First-principles data

LiTa3Ru4 (I4/mmm, tetragonal) by r2SCAN => theoretical bandgap energy 0.00 eV
OsBe5 (F-43m, cubic) by r2SCAN => modulus of rigidity (G) 85 GPa, Young's modulus 220 GPa
monoclinic Lu2O3 (C2/m) by r2SCAN+U ΔSCF, scaled to measurement => estimated E_abs (Ce³⁺, lowest 4f→5d) 2.64 eV
Hf4MnOs2Ir (P4/mmm, tetragonal) by r2SCAN => bulk modulus K 218 GPa
ordered Sc3In0.5Ga0.5 (P-6m2, hexagonal) by r2SCAN => net magnetization 0.47 μ_B/atom
HgCd2F6 (P3112, trigonal) by r2SCAN+rVV10 => bulk modulus K 115 GPa
lithium aluminum disulfide (R-3m, rhombohedral) by r2SCAN+rVV10 => V/N 15.7 Å3/atom
zirconium dialuminide (P6/mmm, hexagonal) by r2SCAN => theoretical density 4.48 g/cm³, E_coh per atom 4.78 eV/atom, Fermi-level density of states 0.348 per eV per atom [experimental value: ZrAl2 (C14, MgZn2 type Laves phase, P63/mmc): density = 4.56 g/cm³ (calculated from X-ray cell)]
antiperovskite Fe3RhN (Pm-3m) by r2SCAN => V/N 11.3 Å3/atom
Sc4Ti9C11 (C2/m) by r2SCAN (remark: the magnetic order is undecided) => maximum local magnetic moment 0.06 Bohr magnetons, magnetic polarization J 0.07 T, abs((N_↑ − N_↓)/(N_↑ + N_↓)) at EF 41 %
silver bismuth sulphide (C2/c, monoclinic) by a fit to the RPA's screening (on r2SCAN's bands) => reciprocal screening length 1.27 Å⁻¹
Cs4Ta3VN8 (P-4, tetragonal), (112) slab by r2SCAN (remark: may be polar) => surface energy per unit area 1.41 J m-2
Ta2TcB2 (Cmmm, orthorhombic), (111) slab by RPBE => ΔE_ads of undissociated N2 at the RPBE level -0.61 eV
Y10O9(O2)6 (C2/m, monoclinic) by r2SCAN+rVV10 => weighted surface energy of the Wulff shape 0.92 J m-2, dominant facet family's share of the equilibrium crystal shape (ECS) area 48 %, flatness of the equilibrium crystal shape 2.04, elongation of the Wulff shape 1.09, Wulff shape sphericity Ψ 0.77, formation energy of a 5 nm nanoparticle -3.039 eV/atom
nickel(II) stannate (R-3, rhombohedral) by HSE06 => theoretical bandgap energy 3.51 eV
GeMo31O47N (P1) by r2SCAN+U => V/N 11.9 Å3/atom